CdSnAs₂ (Pbam), face: (0 2 1) / r²SCAN+rVV10 / share of the equilibrium shape on {021}: 3 %